Computed values

| compound | method | remark | ΔE<sub>rxn</sub> (species adsorbed separately) [eV] |
|---|---|---|---|
| C<sub>2</sub>H<sub>5</sub>* dissociation into CH<sub>3</sub>* and CH<sub>2</sub>* on the Co/Si-terminated CoSi(100) surface | rev-vdW-DF2 | not checked against measurements | 0.26 |